First-principles data

At the r2SCAN with HSE06 band edges level, substitutional tungsten on the niobium site (W_Nb) in Ba3 Mg1 Nb2 O9 (P-3m1, No. 164) (Δμ at the growth limit of lowest defect ΔHf) (remark: further charges may be stable) shows a formation energy (EF = Eg/2) of -1.21 eV.
At the r2SCAN with HSE06 band edges level, substitutional zirconium on the praseodymium site (Zr_Pr) in B2 Mo1 O9 Pr2 (P-1, No. 2) (2i, frac. coords. 0.34 0.29 0.95, growth conditions minimizing the defect's E_form) (remark: further charges may be stable) shows a formation energy (EF = Eg/2) of 0.46 eV.